{"formula": "In3GaSe2S2", "sg": "P3m1", "xc": "revTPSS", "remark": "doubtful: it includes the strain energy of another functional's geometry", "E_mix (ref. In2SeS and Ga2SeS, both P-6m2) [meV/atom]": 27.00}